Simulation summary

HSE06 run on Al2CoPt2RuTi2 (space group C222) (remark: doubtful: the cell and its end members may not have kept one structure) finished: ΔH_mix relative to TiCoPtAl (I-4m2) and TiRuPtAl (I-4m2) = -110.3 meV per atom